Computed values

CoSi (No. 198), freestanding (100) thin film (t = 0.66 nm), 12 atomic layers, Co/Si termination on both surfaces, each cut 0.87 Å above the next Co/Si layer, ordered H adlayer on the top surface at 5.2 atoms/nm², T = 300 K, transport along the higher-conductance in-plane <100> direction by RPBE on rescaled r²SCAN geometries (remark: not checked against measurements; for the clean film: functionals differ widely on its moments; for the clean film: very sensitive to the Fermi level) → G_bal/G_bal,clean along the same crystal direction 1.22
MoP (No. 187), freestanding (0001) thin film (t = 0.8 nm), 5 atomic layers thick, Mo-terminated top and bottom, top side covered with 5.5 ordered Cl adatoms per nm², current in the [112̄0] direction at 300 K by PBEsol on rescaled r²SCAN geometries (remark: not checked against measurements; the adsorbed atoms are so close that they probably repel and overlap; for the clean film: functionals differ widely on its moments) → G_bal/G_bal,clean along the same crystal direction 0.688
MoSi₂ (No. 139), freestanding (001) thin film (t = 0.78 nm), 6-atomic-layer slab, both surfaces Si-terminated, unrelaxed spacing of 1.29 Å to the subsurface Mo layer, ordered N adlayer (9.7 atoms/nm²) on the top surface, T = 300 K, transport along [010] by RPBE on rescaled r²SCAN geometries (remark: not checked against measurements; for the clean film: very sensitive to the Fermi level) → G_bal/G_bal,clean along the same crystal direction 1.50
Ir (Fm-3m), free-standing 1.09 nm thick (110) film, 8 atomic layers, with 9.5 N atoms/nm² adsorbed in an ordered layer on the top face, 300 K, current along [001] by RPBE on rescaled r²SCAN geometries (remark: not checked against measurements; for the clean film: a lower magnetic state may have been missed; for the clean film: functionals differ widely on its moments) → G_bal/G_bal,clean along the same crystal direction 0.715
TiSi₂ (No. 70), freestanding (001) thin film (t = 1.07 nm), axes chosen so that a < b < c, 5-atomic-layer slab, ordered hydrogen overlayer on the upper surface, coverage 5.1 atoms nm⁻², 300 K, current in the [11̄0] direction by r²SCAN (remark: not checked against measurements; for the clean film: magnetic here, unlike the bulk, perhaps spuriously; for the clean film: functionals differ widely on its moments) → G_bal/G_bal,clean along the same crystal direction 0.925
NiSi (No. 62), freestanding (001) thin film (t = 0.84 nm), 12-atomic-layer slab, both surfaces Si-terminated, unrelaxed spacing of 0.59 Å to the subsurface Ni layer, ordered H adlayer (5.9 atoms/nm²) on the top surface, T = 300 K, transport along [100] by r²SCAN (remark: not checked against measurements; for the clean film: a slightly lower magnetic state may exist) → G_bal/G_bal,clean along the same crystal direction 0.715
TaN (P-6m2), free-standing 0.72 nm thick (0001) film, 5 atomic layers, both faces Ta-terminated, with 6.7 N atoms/nm² adsorbed in an ordered layer on the top face, 300 K, current along [11-20] by RPBE on rescaled r²SCAN geometries (remark: not checked against measurements; for the clean film: functionals differ widely on its moments) → G_bal/G_bal,clean along the same crystal direction 0.856